First-principles data

Q: What does DD-PBE0 on HSE06 geometries give for interstitial Si in alpha-quartz SiO2 in P3221 (charge +3, spin 1/2, about C1 symmetry, nucleus: Si with 3 O at 1.58 to 1.78 Å and 1 Si at 2.61 Å, part of the defect and with the most spin) (remark: this charge is never the stable one)?
A: The Voronoi spin population of the atom is 0.639 electrons.

Task: estimate the optB88-vdW on rev-vdW-DF2 geometries result for an ordered monolayer of the thiol C2H6S (R-SH → RS* + ½ H2, R = ethyl) on clean Au(111) (4.58 molecules/nm², 1 per cell) (remark: not checked against measurements; without the metal adatoms that real thiolates bind; without the herringbone reconstruction).
Answer: SAM formation energy per molecule vs the unfunctionalized surface and gas-phase precursor (negative if exothermic) -0.70 eV

Task: estimate the optB88-vdW//rev-vdW-DF2 result for cyclic surface species [C(C(CH₃)₂)CHCHC(CH₂)CHCH] on Ru(0001) (remark: the same calculation in rev-vdW-DF2 missed its lab check on binding energies).
Answer: adsorption free energy in the harmonic approximation at 200 °C and 10 Pa -2.61 eV, adsorption free energy in the harmonic approximation at 300 °C and 10 Pa -2.28 eV and adsorption free energy in the harmonic approximation at 400 °C and 10 Pa -1.95 eV

Q: What does transition-state theory on RPBE with r²SCAN+rVV10's prefactor give for an adsorbed Mo monomer on compressively strained Ta(110) (3%, biaxial) (remark: not checked against measurements)?
A: The rate constant k_hop(25 °C) per path, easiest direction is 1000 s⁻¹, the rate constant k_hop(100 °C) per path, easiest direction is 82000 s⁻¹, the rate constant k_hop(250 °C) per path, easiest direction is 1.2e+07 s⁻¹ and the rate constant k_hop(400 °C) per path, easiest direction is 1.9e+08 s⁻¹.